We ran PBEsol on LiNa₂CuO₂ (I4/mmm) and found that its bulk modulus is 52 GPa.